With PBEsol, we obtain for the (11-20) surface of InGaNAs (P3m1) (7.5 Å film) an ionization potential of 5.10 eV.
Calculations on the (10-10) surface of CdZn2Se3 (P63mc) (7.1 Å film) with PBEsol yield an ionization potential of 5.57 eV.
With PBE+D3(BJ), we obtain for a two-dimensional crystal of Au2SO4 (aurous sulfate) (Fddd) (number of layers: 1) an ionization potential of 5.85 eV.
With PBE, we obtain for the (010) facet of orthorhombic lanthanum orthotantalate (t_film = 22.5 Å) an ionization potential of 6.10 eV.
With PBEsol+D3(BJ), we obtain for a two-dimensional crystal of ordered AsSbSe0.5Te2.5 (remark: doubtful) an ionization potential of 4.61 eV.
With PBE, we obtain for the (100) facet of ordered Si1.5Ge0.5C (Imm2) (t_film = 9.4 Å) an ionization potential of 5.27 eV.
Calculations on a two-dimensional crystal of CdCl2-type cadmium dibromide (3 monolayers) with r2SCAN+D3(BJ) yield an ionization potential of 7.58 eV.
Calculations on the (001) facet of molybdomenite (lead(II) selenite) (t_film = 19.2 Å) with PBE yield an ionization potential of 5.74 eV.
With PBE, we obtain for the (11-20) surface of ZnSiP2 (P3m1) (7.6 Å film) an ionization potential of 5.16 eV.
Calculations on the (010) facet of ordered AlP0.5As0.5 (Cm) (t_film = 9.9 Å) with PBE yield an ionization potential of 5.51 eV.
With HSE06, we obtain for the (001) surface of Ru2GeSi (P21) (9.7 Å film) an ionization potential of 4.92 eV.
Calculations on a sheet of In3GaS4 with r2SCAN (remark: doubtful) yield an ionization potential of 6.46 eV.